Within r2SCAN, the (101) surface of YScSb (P4/nmm, #129) (top layer Sc, then Sb) is found to have a workfunction of 3.1 eV.
The (001) surface of Ta₃ZnN (Cmcm, #63) (top layer TaZn, then Ta) was studied in r2SCAN, where its workfunction equals 4.5 eV.